Compound; Symmetry; System; Method; Remark; Result
InGa3Se3S; #156; As(Se) (site 1 of 3), 1 in 12; DFT (LDA); doubtful: the moment doesn't fit the electron count, so bands are partly filled on this k-mesh; "cell spin magnetic moment 0.556 μB; maximum site-projected spin moment 0.048 μB"
ThRu2Ge2; #139; (100) face, 8.5 Å film; DFT-PBEsol; -; electron work function 4.29 eV
ordered Sn0.25Si0.25Ge0.5; #31; (100) face, 4.1 Å film, hydrogen-capped; DFT-PBEsol; -; excess energy per unit surface area vs. the bulk and free H2 molecules 0.295 J m-2
ordered In0.5Al0.5N; #156; -; DFT-PBE; -; "lattice parameter a 3.336 angstrom; cell length c 5.500 angstrom; mass density 5.318 g/cm³; mean nearest-neighbor separation 1.967 angstrom; closest atom–atom distance 1.875 angstrom"
ordered AlSe0.5S0.5; -; Cd(Al) (next to 1 Al and 3 S) in a sheet, 7.14% Cd; DFT-PBEsol; -; "calculated max. energy gap near E_F 1.442 eV; calculated gap between the highest occupied and lowest unoccupied levels 0.262 eV"
BaSrHf2Pt4Bi4; #160; -; DFT-PBE; doubtful: it includes the strain energy of another functional's geometry; formation energy per atom -0.70 eV/atom
RuO2; P42/mnm; (001) surface, 6.2 Å film; DFT (LDA); -; DOS within ~0.2 eV of E_F 0.589 states/eV per atom
IrCoGeSi; #4; neutral V(Si), 32-atom cell; DFT-r2SCAN; -; "DOS within ~0.4 eV of E_F 0.348 states/eV per atom; degree of spin polarisation around E_F -34.74 %; cell spin magnetic moment 5.91 μB; maximum site-projected spin moment 1.108 μB"
rhodium silicide (RhSi); #14; (010) face, 4.6 Å film; PET-OMAD-S (machine-learned potential); -; surface energy σ 1.84 J m-2
iron diboride (FeB2); #62; (100) face, 4.8 Å film; LAK; -; ionization potential 5.13 eV
GdYN2; #123; (110) face, 9.8 Å film; DFT (LDA); -; "DOS within ~0.2 eV of E_F 0.017 states/eV per atom; maximum site-projected spin moment 6.891 μB"
L10 AuAg; #123; -; DFT-PBE; -; "lattice parameter a 2.945 angstrom; cell length c 4.110 angstrom; mass density 14.20 g/cm³; mean nearest-neighbor separation 2.926 angstrom; closest atom–atom distance 2.926 angstrom"
In2Ga2AlP5; #8; neutral P(Ga) (site 1 of 2), 30-atom cell; PBE0@PBE; -; "calculated max. energy gap near E_F 1.187 eV; calculated gap between the highest occupied and lowest unoccupied levels 1.187 eV"
Li6SbAs; R-3m; neutral As vacancy, 32-atom cell; AM05; doubtful: the moment doesn't fit the electron count, so bands are partly filled on this k-mesh; "cell spin magnetic moment 0.798 μB; maximum site-projected spin moment 0.051 μB"
TiMo3N2; #44; -; DFT-PBEsol; -; DOS within ~0.2 eV of E_F 0.395 states/eV per atom
LuAuGe; #186; (11-20) face, 8.7 Å film; DFT-r2SCAN; doubtful: it includes the strain energy of another functional's geometry; surface energy σ 1.39 J m-2